Simulation summary

YBa4AsO8 (space group Cmmm); PBEsol (remark: doubtful); electron effective mass m* 0.54 m_0
AlSnGaNi2 (space group P2/m); HSE06; mean density of states in a window of roughly ±0.4 eV centred on EF 0.183 states/eV per atom
SnCu2BaGe (space group I4mm), +2.4% biaxial strain in the (001) plane; PBEsol; atomic volume 21.7 Å³ per atom
Au2Ge (space group Fm-3m); BLYP; theoretical energy band gap 0.00 eV